Simulation summary

Q: What does LAK + Boltzmann transport with a constant mean free path give for CaGa2Al2 (I4/mmm) (r2SCAN structure) (remark: not checked against measurements)?
A: The transverse orbital magnetoresistance Δρ/ρ (averaged over three axes, with field times mean free path at 100 T nm) is 4.3 %, the transverse orbital magnetoresistance Δρ/ρ (averaged over three axes, with field times mean free path at 1000 T nm) is 75 %, the longitudinal orbital magnetoresistance Δρ/ρ (averaged over three axes, with field times mean free path at 100 T nm) is 2.3 % and the longitudinal orbital magnetoresistance Δρ/ρ (averaged over three axes, with field times mean free path at 1000 T nm) is 25 %.

Q: What does r2SCAN+rVV10 give for a 180° domain wall of (010) orientation in HfO2 in its polar orthorhombic Pca2_1 structure (biaxially strained by -2% across the polar direction, tetragonal pattern kept, polar layers in register)?
A: The mean bond length of Hf (inside a domain) is 2.125 Å, the mean bond length of Hf (at the wall) is 2.142 Å and the mean bond length of Hf (at the moving wall's transition state) is 2.163 Å.

Q: What does RPBE-D3//r2SCAN+rVV10 give for HfCp2Cl2 adsorbed on hydroxylated anatase TiO2(001), with 4.7 terminal OH per nm² (molecular adsorbate, areal density 0.78 nm⁻²) (remark: not checked against measurements; the real surface's reconstruction is left out)?
A: The adsorption energy (negative if bound) is -1.00 eV.

Q: What does r2SCAN ΔSCF on r2SCAN+rVV10 geometries give for a surface Co atom (bonded to 9 Co, and to Mo of the adsorbate; level with the adsorbate-free surface's top heavy atom) beside reacted Mo(CO)6 (split into C5MoO5 (on Co) and CO (on Co)) on adsorbate-free Co(0001) (coverage 1.19 × 10¹⁴ cm⁻²) (remark: its lab check passed, but had no case like this; its calibration, in a metal, may not carry over; other products may be lower; about the mean of a spin-split line)?
A: The core-level Co 2p3/2 binding energy (from the Fermi level, calibrated to one measured line) is 778.40 eV.